Relaxed structures from a DFT study of randomly placed Re atoms on Ir sites in Ir (Fm-3m); 12.0 per 100 lattice sites

They can include metastable forms, forms that only their symmetry keeps from distorting, and reference structures, such as a clean host or a free molecule. Many lattices were held, and may come from another functional. Learned potentials proposed many of the starting structures, and made any amorphous part.

A periodic cell (183 Ir and 25 Re atoms), relaxed in PBEsol with the lattice free:
208
Lattice="3.8416 -9.59 9.595 3.839 -7.6724 -11.5131 13.4376 5.7525 0.0016" pbc="T T T"
Ir 5.766 -7.665 -9.597
Re 7.669 -5.778 -9.593
Ir 11.525 -5.72 -9.602
Ir 9.64 -3.838 -9.606
Ir 13.411 -3.82 -9.598
Ir 17.246 -3.84 -9.588
Ir 15.341 -1.94 -9.645
Ir 9.588 -9.586 -7.663
Ir 3.851 -7.679 -7.665
Ir 7.646 -7.677 -7.668
Ir 11.514 -7.689 -7.681
Ir 5.772 -5.754 -7.676
Ir 9.612 -5.735 -7.701
Ir 13.429 -5.733 -7.681
Ir 17.295 -5.747 -7.665
Ir 7.654 -3.852 -7.68
Re 11.504 -3.839 -7.666
Ir 15.371 -3.843 -7.651
Ir 13.422 -1.926 -7.692
Ir 15.355 0.037 -7.673
Re 5.772 -9.59 -7.646
Re 5.768 -11.508 -5.779
Ir 9.602 -11.512 -5.754
Ir 7.635 -9.594 -5.755
Ir 11.513 -9.581 -5.769
Ir 9.61 -7.662 -5.766
Ir 13.427 -7.663 -5.754
Ir 7.663 -5.761 -5.76
Ir 15.343 -5.768 -5.767
Ir 11.514 -5.747 -5.769
Ir 9.631 -3.846 -5.783
Ir 13.458 -3.846 -5.784
Ir 17.304 -3.836 -5.767
Ir 11.511 -1.935 -5.77
Ir 15.359 -1.899 -5.765
Ir 13.464 0.008 -5.774
Re 5.761 -7.697 -5.738
Ir 17.277 -7.641 -5.745
Ir 3.848 -5.757 -5.74
Ir 5.757 -3.854 -5.749
Ir 7.682 -1.904 -5.741
Ir 11.512 -11.501 -3.853
Ir 3.853 -7.662 -3.852
Ir 7.675 -7.668 -3.851
Ir 3.865 -3.841 -3.854
Ir 13.44 -1.924 -3.865
Ir 9.595 -13.429 -3.839
Ir 7.667 -11.502 -3.828
Ir 15.369 -11.538 -3.845
Ir 5.762 -9.591 -3.849
Ir 9.6 -9.591 -3.829
Ir 13.445 -9.597 -3.841
Ir 17.282 -9.602 -3.832
Ir 11.518 -7.679 -3.82
Ir 15.364 -7.658 -3.835
Ir 19.186 -7.683 -3.834
Re 5.763 -5.754 -3.841
Ir 13.445 -5.752 -3.823
Ir 17.28 -5.76 -3.838
Ir 9.596 -5.745 -3.835
Ir 15.357 -3.851 -3.808
Ir 7.663 -3.837 -3.798
Ir 11.508 -3.827 -3.828
Ir 5.768 -1.926 -3.823
Ir 9.606 -1.906 -3.816
Ir 7.693 -0.012 -3.838
Ir 11.505 -0.007 -3.838
Ir 15.354 0.005 -3.847
Ir 13.458 1.895 -3.846
Ir 9.616 -15.319 -1.89
Ir 7.676 -13.439 -1.907
Ir 11.496 -13.442 -1.885
Re 15.341 -13.442 -1.917
Ir 5.775 -11.493 -1.906
Ir 9.623 -11.503 -1.903
Ir 13.454 -11.505 -1.884
Ir 17.262 -11.527 -1.907
Ir 21.092 -11.502 -1.901
Re 7.676 -9.58 -1.922
Ir 11.51 -9.593 -1.907
Ir 15.353 -9.581 -1.902
Re 19.22 -9.59 -1.909
Ir 5.757 -7.664 -1.918
Ir 9.6 -7.702 -1.912
Ir 13.455 -7.679 -1.918
Ir 17.273 -7.674 -1.913
Ir 3.849 -5.749 -1.928
Ir 7.671 -5.728 -1.927
Ir 11.513 -5.735 -1.919
Re 15.338 -5.736 -1.911
Ir 13.459 -3.852 -1.919
Ir 1.918 -3.833 -1.912
Re 5.771 -3.845 -1.914
Re 9.606 -3.847 -1.917
Ir 17.262 -3.84 -1.911
Ir 3.846 -1.948 -1.934
Re 7.683 -1.898 -1.918
Ir 11.47 -1.904 -1.916
Ir 15.352 -1.935 -1.886
Ir 5.753 0.012 -1.908
Re 9.604 0.002 -1.919
Ir 13.468 0.012 -1.908
Ir 11.496 1.917 -1.898
Ir 13.433 3.851 -1.911
Ir 7.672 -15.333 0.003
Re 9.625 -13.408 -0.01
Ir 7.692 -11.521 -0.012
Ir 11.506 -11.517 0.01
Re 15.364 -11.495 -0.007
Ir 5.755 -9.571 -0.021
Ir 9.571 -9.587 -0.012
Ir 13.46 -9.598 0.002
Ir 17.292 -9.602 -0.024
Re 3.845 -7.666 0.008
Ir 7.684 -7.673 -0.016
Ir 11.511 -7.659 0.01
Ir 15.351 -7.656 -0.017
Ir 19.208 -7.673 -0.016
Ir 5.738 -5.758 -0.007
Ir 13.45 -5.764 -0.016
Ir 17.274 -5.77 -0.008
Ir 9.604 -5.742 -0.004
Ir 3.854 -3.827 -0.01
Ir 7.703 -3.818 -0.042
Ir 11.499 -3.828 -0.011
Ir 15.367 -3.838 0.006
Ir 1.943 -1.922 -0.003
Ir 5.776 -1.942 -0.024
Re 9.596 -1.918 -0.008
Ir 13.431 -1.922 0.005
Ir 7.68 -0.054 -0.018
Ir 3.841 0.004 0.021
Ir 11.509 -0.025 -0.015
Ir 15.37 -0.036 0.005
Ir 5.749 1.943 0.014
Ir 9.599 1.933 0.008
Ir 13.428 1.948 0.013
Re 11.542 3.818 -0.015
Ir 7.685 -13.441 1.936
Ir 9.605 -11.524 1.899
Ir 13.454 -11.516 1.927
Ir 7.69 -9.593 1.912
Ir 11.534 -9.592 1.94
Ir 15.348 -9.605 1.945
Ir 5.735 -7.685 1.901
Ir 9.598 -7.68 1.926
Ir 13.449 -7.699 1.92
Ir 17.292 -7.677 1.92
Ir 3.843 -5.75 1.899
Ir 7.667 -5.754 1.923
Ir 11.505 -5.75 1.93
Ir 15.37 -5.763 1.919
Ir 1.909 -3.824 1.94
Ir 5.755 -3.831 1.923
Ir 9.597 -3.822 1.905
Ir 13.437 -3.845 1.919
Ir 17.278 -3.833 1.903
Ir 3.824 -1.923 1.946
Ir 7.693 -1.924 1.903
Ir 11.521 -1.907 1.896
Ir 15.368 -1.921 1.915
Ir 5.753 0.014 1.921
Ir 9.597 -0.004 1.909
Ir 13.449 0.011 1.92
Ir 11.508 1.92 1.902
Ir 5.776 -11.505 1.951
Ir 7.669 -11.521 3.83
Ir 5.747 -9.586 3.845
Ir 9.599 -9.554 3.847
Re 13.439 -9.58 3.821
Re 19.16 -7.657 3.832
Ir 5.768 -5.767 3.834
Ir 7.676 -3.837 3.827
Ir 9.6 -1.922 3.832
Ir 11.525 -0.039 3.849
Ir 3.842 -7.681 3.856
Ir 7.699 -7.675 3.856
Ir 11.527 -7.657 3.853
Ir 15.338 -7.683 3.853
Ir 9.607 -5.764 3.874
Ir 17.293 -5.762 3.858
Ir 13.434 -5.735 3.856
Ir 11.534 -3.853 3.858
Ir 3.819 -3.813 3.868
Ir 15.347 -3.828 3.864
Ir 13.438 -1.925 3.876
Ir 15.355 0.005 3.856
Ir 5.747 -11.505 5.744
Ir 15.373 -5.74 5.735
Ir 11.515 -1.953 5.741
Ir 7.702 -9.585 5.764
Ir 5.764 -7.704 5.752
Re 9.589 -7.674 5.758
Ir 13.427 -7.697 5.755
Ir 7.691 -5.761 5.755
Re 11.513 -5.761 5.754
Ir 3.838 -5.736 5.752
Ir 9.609 -3.85 5.759
Re 13.435 -3.848 5.766
Re 17.281 -3.838 5.755
Ir 15.357 -1.943 5.754
Ir 5.738 -9.579 7.674
Ir 3.823 -7.679 7.665
Ir 7.681 -7.661 7.667
Ir 11.536 -7.664 7.662
Ir 9.628 -5.751 7.666
Ir 13.432 -5.743 7.697
Ir 15.367 -3.842 7.67

A periodic cell (183 Ir and 25 Re atoms), relaxed in PBEsol with the lattice free:
208
Lattice="3.8356 -7.672 -11.5086 -11.5148 3.8403 -7.6781 7.6713 11.509 -3.8369" pbc="T T T"
Ir -1.926 3.84 -21.106
Ir -0.022 5.79 -21.142
Ir -5.77 -1.938 -19.184
Ir -3.838 0.026 -19.183
Ir -1.922 1.926 -19.176
Ir -3.842 3.838 -19.218
Ir 0 3.816 -19.168
Ir -1.907 5.756 -19.198
Ir 1.922 5.767 -19.179
Ir -0.026 7.678 -19.188
Ir -5.761 -3.838 -17.301
Ir -7.692 -1.948 -17.268
Ir -3.876 -1.918 -17.309
Ir -5.754 0.013 -17.272
Ir -1.916 0.013 -17.262
Re 1.907 0 -17.252
Ir -3.835 1.924 -17.251
Re -0.011 1.923 -17.275
Ir 3.816 1.92 -17.254
Ir 1.901 3.823 -17.254
Ir 5.73 3.882 -17.266
Ir -3.852 5.767 -17.273
Ir -0.008 5.75 -17.27
Re 3.823 5.752 -17.251
Ir -1.941 7.674 -17.278
Ir 1.934 7.665 -17.271
Ir -0.028 9.6 -17.269
Ir -1.904 3.826 -17.248
Ir -7.665 0.001 -15.353
Ir 0.019 0.015 -15.366
Ir -1.905 1.925 -15.358
Ir 5.748 1.911 -15.356
Ir 3.829 3.838 -15.355
Ir -1.917 5.746 -15.353
Ir 1.904 5.769 -15.374
Ir 5.756 5.767 -15.359
Ir -3.841 7.686 -15.353
Ir 3.824 7.667 -15.357
Ir -3.826 -3.842 -15.322
Ir -0.005 -3.824 -15.326
Ir -5.758 -1.925 -15.348
Ir -1.913 -1.917 -15.336
Ir 1.899 -1.905 -15.343
Ir -3.836 -0.014 -15.337
Ir 3.814 0.01 -15.346
Ir -5.775 1.942 -15.345
Re 1.915 1.936 -15.346
Ir -3.838 3.841 -15.344
Re -0.011 3.834 -15.335
Ir 7.678 3.831 -15.344
Ir -5.765 5.733 -15.345
Ir 0.011 7.67 -15.342
Ir -1.927 9.6 -15.341
Ir 1.921 9.578 -15.334
Ir 0.019 1.932 -13.468
Ir -3.848 5.77 -13.452
Ir 0.002 -5.772 -13.415
Ir -1.907 -3.84 -13.437
Ir 1.91 -3.804 -13.435
Ir -3.846 -1.917 -13.443
Re -0.003 -1.901 -13.402
Re 3.844 -1.922 -13.427
Ir -5.765 0.009 -13.437
Ir -1.917 0 -13.425
Ir 1.904 -0.005 -13.419
Ir 5.724 -0.023 -13.407
Ir -7.701 1.932 -13.448
Ir -3.868 1.935 -13.432
Ir 3.823 1.927 -13.412
Ir 7.695 1.937 -13.437
Ir -5.782 3.839 -13.43
Ir -1.922 3.819 -13.433
Ir 1.905 3.809 -13.445
Ir 5.759 3.845 -13.416
Re 9.597 3.84 -13.428
Ir 7.684 5.749 -13.39
Ir 0.001 5.763 -13.437
Ir 3.844 5.765 -13.431
Ir -5.769 7.676 -13.436
Ir -1.932 7.661 -13.44
Re 1.924 7.665 -13.436
Ir 5.762 7.683 -13.416
Ir -3.843 9.618 -13.44
Ir -0.008 9.568 -13.438
Ir 3.803 9.563 -13.411
Ir -1.943 11.53 -13.437
Re 3.824 -7.656 -11.489
Ir 1.928 -5.765 -11.493
Ir -0.017 -3.803 -11.529
Ir 3.834 -3.826 -11.549
Ir -1.928 -1.903 -11.531
Ir 1.917 -1.937 -11.529
Ir 5.745 -1.924 -11.513
Ir -7.667 -0.022 -11.498
Ir -3.833 0.012 -11.493
Ir -0.002 0.021 -11.525
Ir 3.815 -0.005 -11.521
Ir -9.602 1.906 -11.512
Ir -5.745 1.915 -11.501
Ir -1.938 1.925 -11.475
Re 1.905 1.928 -11.505
Ir 5.762 1.904 -11.505
Ir -3.84 3.831 -11.491
Ir 0.009 3.829 -11.492
Ir 3.839 3.847 -11.516
Ir 7.664 3.83 -11.521
Ir -7.682 3.862 -11.52
Ir -5.756 5.759 -11.514
Ir -1.921 5.759 -11.5
Ir 1.91 5.781 -11.492
Re 5.767 5.763 -11.526
Ir 9.585 5.764 -11.518
Ir -3.837 7.663 -11.504
Ir 0.023 7.669 -11.499
Ir 3.797 7.661 -11.518
Re 7.633 7.658 -11.515
Ir -5.749 9.608 -11.523
Ir -1.925 9.603 -11.513
Ir 1.901 9.576 -11.525
Ir -3.868 11.508 -11.526
Ir 0.023 11.494 -11.502
Ir -1.911 13.438 -11.496
Ir 1.907 -3.829 -9.584
Ir -0.003 -1.939 -9.557
Ir 3.855 -1.917 -9.569
Ir -5.738 0.033 -9.604
Ir -1.908 0.028 -9.586
Ir 1.917 0.017 -9.596
Ir 5.743 0 -9.583
Ir -7.698 1.932 -9.6
Re -3.85 1.908 -9.6
Re 0.009 1.92 -9.596
Ir 3.832 1.914 -9.587
Ir -9.577 3.848 -9.595
Ir -5.762 3.829 -9.583
Ir -1.893 3.826 -9.598
Ir 1.885 3.816 -9.58
Ir 5.749 3.835 -9.611
Ir -7.683 5.747 -9.587
Ir -3.859 5.78 -9.607
Re -0.003 5.754 -9.595
Ir 3.855 5.778 -9.592
Ir 7.656 5.772 -9.596
Ir -5.779 7.666 -9.598
Ir -1.928 7.657 -9.583
Re 1.918 7.659 -9.611
Ir 5.785 7.678 -9.585
Ir 9.57 7.677 -9.589
Ir -3.847 9.608 -9.599
Ir 0.012 9.56 -9.61
Ir 3.845 9.568 -9.582
Ir -1.907 11.522 -9.588
Ir 1.921 11.54 -9.579
Ir -0.021 13.441 -9.595
Ir -1.909 -1.914 -7.67
Ir 1.932 -1.929 -7.687
Ir -3.849 0.021 -7.664
Ir -0.005 0.022 -7.696
Re 3.849 -0.008 -7.672
Ir -5.742 1.925 -7.675
Ir -1.947 1.935 -7.698
Ir 1.897 1.918 -7.686
Re -7.668 3.837 -7.681
Ir -3.844 3.823 -7.679
Ir 3.831 3.838 -7.682
Re -0.013 3.861 -7.682
Ir -5.76 5.746 -7.658
Ir -1.906 5.75 -7.671
Ir 1.893 5.771 -7.688
Ir 5.763 5.78 -7.656
Ir 0 7.675 -7.687
Ir 3.849 7.692 -7.659
Re 7.666 7.68 -7.679
Ir -1.924 9.583 -7.653
Ir 1.921 9.576 -7.698
Re 5.743 9.593 -7.66
Ir 0.002 11.504 -7.662
Ir 3.827 11.512 -7.694
Ir -3.828 7.702 -7.649
Ir -1.913 0.011 -5.753
Ir 1.92 0.011 -5.757
Re -3.832 1.916 -5.768
Ir 3.832 1.915 -5.75
Ir -5.767 3.822 -5.768
Ir -1.931 3.834 -5.766
Ir 1.908 3.799 -5.757
Ir -3.847 5.784 -5.755
Ir 0.014 5.767 -5.773
Ir 3.864 5.754 -5.775
Ir 1.918 7.678 -5.751
Re 5.765 7.669 -5.77
Ir 7.661 9.586 -5.767
Ir 5.771 11.505 -5.766
Ir 0.009 -1.953 -5.723
Ir 0.017 1.912 -5.742
Ir 3.869 9.56 -5.75
Ir -1.941 1.928 -3.851
Ir -0.017 0.01 -3.827
Ir -5.759 1.929 -3.847
Re 1.927 1.931 -3.847
Ir 3.822 3.84 -3.827
Ir 0.002 3.852 -3.845
Ir 1.902 5.757 -3.832
Ir 3.823 7.668 -3.846
Ir 5.767 9.609 -3.836
Ir 0.031 1.888 -1.913
Ir 1.9 3.831 -1.937
Ir 3.831 5.75 -1.931

A periodic cell (183 Ir and 25 Re atoms), relaxed in PBEsol with the lattice free:
208
Lattice="-0.0029 11.5019 -7.6698 0.002 -7.6702 -11.508 -15.3589 0.0039 0" pbc="T T T"
Ir -3.83 3.83 -19.159
Ir -11.542 3.845 -19.146
Ir -11.512 1.908 -17.271
Ir -7.663 1.882 -17.279
Ir -3.851 1.92 -17.283
Re -0.011 1.896 -17.251
Ir -5.748 3.837 -17.265
Ir -1.894 3.835 -17.276
Ir -13.47 3.853 -17.267
Ir -9.611 3.851 -17.263
Ir -1.904 1.914 -15.352
Ir 0 3.829 -15.356
Ir -13.43 5.759 -15.355
Ir -13.422 -1.901 -15.343
Ir -9.586 -1.901 -15.327
Ir -5.763 -1.907 -15.324
Ir -15.353 0.01 -15.336
Ir -11.507 -0.015 -15.347
Ir -7.691 0.017 -15.343
Ir -3.842 0.002 -15.345
Ir -13.446 1.923 -15.329
Ir -9.607 1.902 -15.336
Ir -5.767 1.914 -15.319
Ir -11.52 3.829 -15.345
Ir -7.685 3.817 -15.308
Ir -3.845 3.817 -15.337
Ir -9.578 5.745 -15.347
Ir -1.932 5.734 -15.326
Ir -5.781 5.767 -15.314
Ir -9.606 -3.853 -13.397
Ir -13.421 -3.843 -13.415
Ir -5.773 -3.839 -13.412
Ir -1.911 -3.845 -13.411
Ir -7.684 -1.956 -13.42
Re -11.534 -1.924 -13.431
Ir -3.816 -1.929 -13.41
Ir -0.013 -1.937 -13.406
Ir -13.443 -0.025 -13.415
Ir -9.594 -0.007 -13.414
Ir -5.762 0.006 -13.409
Ir -1.922 -0.024 -13.417
Ir -11.526 1.903 -13.414
Re -7.67 1.919 -13.437
Ir -3.825 1.897 -13.422
Ir -0.011 1.93 -13.421
Ir -13.43 3.836 -13.428
Ir -5.792 3.825 -13.425
Ir -1.928 3.827 -13.425
Ir -9.582 3.859 -13.41
Ir -3.82 5.744 -13.428
Ir -11.527 5.754 -13.407
Re -7.684 5.761 -13.426
Ir -0.011 5.758 -13.412
Ir -5.755 5.749 -11.553
Re -13.417 -5.757 -11.495
Ir -9.605 -5.712 -11.475
Ir -5.781 -5.747 -11.5
Re -1.923 -5.747 -11.491
Re -11.527 -3.846 -11.514
Re -7.671 -3.826 -11.499
Ir -3.802 -3.84 -11.526
Ir -0.016 -3.842 -11.502
Ir -13.395 -1.91 -11.509
Ir -9.609 -1.933 -11.504
Ir -5.782 -1.932 -11.52
Re -1.931 -1.898 -11.503
Ir -11.52 0.005 -11.515
Ir -7.67 0.043 -11.511
Ir -3.82 -0.006 -11.497
Ir -0.022 -0.022 -11.517
Ir -13.439 1.907 -11.518
Ir -9.582 1.908 -11.514
Ir -5.788 1.917 -11.507
Ir -1.914 1.929 -11.51
Ir -15.357 3.828 -11.511
Ir -11.492 3.848 -11.517
Ir -7.679 3.84 -11.512
Ir -3.864 3.823 -11.518
Ir -13.451 5.742 -11.512
Re -9.592 5.749 -11.518
Ir -1.931 5.752 -11.506
Ir -15.358 7.666 -11.528
Ir -11.495 7.659 -11.499
Ir -7.708 7.676 -11.524
Ir -3.839 7.657 -11.493
Ir -15.353 -5.747 -9.648
Re -11.53 -5.748 -9.599
Ir -7.676 -5.719 -9.601
Ir -3.831 -5.745 -9.607
Ir -13.426 -3.847 -9.61
Ir -9.607 -3.832 -9.589
Ir -5.768 -3.835 -9.584
Ir -1.919 -3.846 -9.615
Ir -7.659 -1.955 -9.583
Ir -11.539 -1.933 -9.602
Ir -3.819 -1.932 -9.602
Ir -0.035 -1.913 -9.592
Ir -13.441 -0.002 -9.589
Ir -9.58 0.003 -9.587
Ir -5.766 0.014 -9.587
Ir -1.926 -0.013 -9.6
Ir -11.535 1.934 -9.565
Re -7.674 1.915 -9.583
Ir -3.844 1.918 -9.566
Ir -0.003 1.925 -9.578
Ir -13.442 3.85 -9.561
Ir -9.592 3.833 -9.61
Ir -5.767 3.824 -9.583
Ir -1.912 3.835 -9.583
Ir -15.346 5.736 -9.571
Ir -11.538 5.765 -9.586
Ir -7.697 5.764 -9.583
Ir -3.816 5.762 -9.575
Ir -13.458 7.665 -9.585
Ir -9.594 7.674 -9.622
Ir -5.755 7.678 -9.595
Ir -1.915 7.676 -9.579
Ir -15.356 9.621 -9.59
Ir -11.509 9.584 -9.609
Ir -7.695 9.605 -9.586
Ir -3.846 9.595 -9.575
Ir -11.53 -3.841 -7.669
Re -7.676 -3.833 -7.653
Ir -3.826 -3.83 -7.662
Ir -0.011 -3.844 -7.673
Ir -13.435 -1.912 -7.67
Ir -9.585 -1.93 -7.684
Ir -5.788 -1.928 -7.651
Ir -1.914 -1.912 -7.653
Ir -11.511 0.01 -7.68
Ir -7.677 0.028 -7.664
Ir -3.858 0.009 -7.695
Ir -0.002 -0.005 -7.677
Ir -13.466 1.927 -7.685
Ir -9.572 1.914 -7.702
Re -5.739 1.914 -7.701
Ir -1.915 1.941 -7.668
Ir -11.525 3.848 -7.664
Ir -7.672 3.829 -7.694
Ir -3.857 3.828 -7.671
Re -0.002 3.854 -7.685
Ir -1.889 5.741 -7.668
Re -13.44 5.768 -7.674
Ir -9.619 5.765 -7.651
Ir -5.755 5.751 -7.666
Ir -11.509 7.67 -7.663
Ir -7.675 7.663 -7.665
Ir -3.867 7.688 -7.678
Re -5.754 9.577 -7.669
Ir -1.891 9.601 -7.66
Ir -7.669 11.468 -7.663
Ir -15.347 7.664 -7.648
Ir -13.471 9.587 -7.644
Ir -9.592 9.585 -7.633
Ir -13.423 -3.828 -5.758
Ir -9.575 -3.826 -5.754
Ir -5.806 -3.828 -5.758
Ir -1.929 -3.829 -5.755
Ir -15.356 -1.901 -5.753
Ir -3.829 -1.9 -5.762
Ir -5.776 0.002 -5.766
Ir -3.833 1.926 -5.76
Ir -13.456 3.835 -5.766
Ir -5.755 3.805 -5.772
Ir -1.904 3.839 -5.754
Ir -15.353 5.734 -5.784
Ir -11.51 5.748 -5.764
Ir -3.854 5.742 -5.758
Ir -7.684 5.761 -5.762
Ir -5.748 7.679 -5.758
Ir -1.911 7.689 -5.755
Ir -11.516 -1.893 -5.729
Re -7.669 -1.91 -5.736
Ir -13.445 0.021 -5.722
Ir -9.587 -0.009 -5.732
Ir -1.91 0.011 -5.746
Ir -15.351 1.92 -5.735
Ir -11.549 1.924 -5.73
Ir -7.691 1.923 -5.735
Ir -9.607 3.809 -5.747
Ir -13.451 7.674 -5.75
Re -9.607 7.676 -5.747
Ir -5.761 -1.909 -3.851
Ir -11.493 0.021 -3.851
Ir -7.691 3.829 -3.857
Ir -1.941 5.766 -3.851
Ir -13.474 -1.902 -3.848
Re -9.609 -1.923 -3.842
Ir -1.904 -1.913 -3.849
Re -15.344 0 -3.827
Re -7.68 -0.02 -3.841
Ir -3.857 0.002 -3.846
Re -13.449 1.927 -3.835
Re -9.596 1.92 -3.836
Ir -5.768 1.919 -3.848
Ir -1.918 1.887 -3.849
Ir -15.346 3.84 -3.839
Ir -11.516 3.837 -3.823
Ir -3.844 3.85 -3.828
Ir -9.601 0.016 -1.966
Ir -13.448 0.025 -1.922
Ir -5.762 -0.007 -1.911
Ir -1.907 0.012 -1.904
Ir -11.535 1.908 -1.922
Ir -7.676 1.907 -1.941
Ir -3.83 1.906 -1.913
Ir -0.002 1.902 -1.913
Re -0.003 -0.004 -0.008
